CuMg2AlSe4 (I-4, no. 82)
functional: r2SCAN meta-GGA
density: 3.97 g/cc
energy above the lowest-energy combination of other phases: 15 meV per atom
cohesive energy (E_coh): 3.73 eV/atom